DFT results

[r²SCAN+U] HgCrNpO6 [#15]: electrons per atom (filled shells, Hg 5d) = 9.8, band centre from the valence band top (filled shells, Hg 5d) = -5.59 eV, electrons per atom (filled shells, Cr 3d) = 3.9, band centre from the valence band top (filled shells, Cr 3d) = -3.31 eV, electrons per atom (filled shells, Np 6d) = 1.6, band centre from the valence band top (filled shells, Np 6d) = -4.22 eV
[DFT (r2SCAN)] YZr2Al2 [#127]: interband ε2 (3 eV) = 13, interband ε2 (5 eV) = 9.2
[DFT (r2SCAN)] LuNiPb [P-62m]: shear modulus = 49.1 GPa, Young's modulus = 126 GPa, Poisson ratio = 0.28, density = 12.3 g/cm³, hydrostatic bulk modulus = 97.0 GPa, universal anisotropy index = 0.93
[DFT (r2SCAN)] YCuAg [#12]: electrons per atom (filled shells, Y 4d) = 2.2, band centre from the Fermi level (filled shells, Y 4d) = -2.20 eV, electrons per atom (filled shells, Cu 3d) = 9.7, band centre from the Fermi level (filled shells, Cu 3d) = -3.25 eV, electrons per atom (filled shells, Ag 4d) = 9.8, band centre from the Fermi level (filled shells, Ag 4d) = -5.25 eV
[hybrid DFT (HSE06)] GaMoO3 [#15]: calculated least direct gap = 2.54 eV
[r²SCAN+rVV10] Ca2SnBr6 [P-31m]: mean Bader charge (Ca) = 1.56 e, mean Bader charge (Sn) = 1.18 e, mean Bader charge (Br) = -0.72 e
[DFT (r2SCAN)] Ti3GaC [P2/m]: plasma frequency = 2.86 eV, rms Fermi velocity = 2.85 ×10⁵ m/s, resistivity times mean free path = 18.6 ×10⁻¹⁶ Ω m², lowest plasma frequency = 2.43 eV, highest plasma frequency = 3.57 eV, resistivity times mean free path along best axis = 12.8 ×10⁻¹⁶ Ω m²
[r²SCAN+SOC] Ta3Mn2Fe [P4/mmm]: orbital moments (spins along c, Mn) = -0.007 μB, orbital moments (spins along c, Fe) = 0.047 μB, orbital moments (spins along a, Mn) = -0.005 μB, orbital moments (spins along a, Fe) = 0.033 μB
[r²SCAN+rVV10] IrTeSe [P3m1]: states at the Fermi level = 0.65 per eV per atom
[r²SCAN+rVV10 shifted to the HSE06 gap] K3Ac3PaS8 [#166]: refractive index at 589 nm (across c) = 2.17, refractive index at 589 nm (along c) = 2.01
[DFT (r2SCAN)] InSnCl3 [#161]: r2SCAN gap without the coupling = 3.26 eV
[r²SCAN+rVV10] CaV2F12 [#2]: nearest neighbours (V–F) = 1.71 Å, nearest neighbours (Ca–F) = 2.25 Å